Calculated properties

[PBEsol] ScTi2TaO8 (I-4): hole mass (harmonic mean over directions) = 1.712 m_e